Q: What does rev-vdW-DF2 give for CH2OH on N(CH3)2/Mo(110) at a precoverage of 4.5 N(CH3)2/nm² (slab cell with a surface area of 1.12 nm²) (remark: the layer rearranges into a higher form than its reference, and a lower one may exist)?
A: The shortest bond from adsorbate C to surface Mo is 2.26 Å, the shortest bond from adsorbate H to surface Mo is 2.04 Å, the shortest bond from adsorbate O to surface Mo is 2.29 Å, the longest C-H bond length within the adsorbate is 1.15 Å, the C-O bond length within the adsorbate is 1.49 Å and the O-H bond length within the adsorbate is 0.98 Å.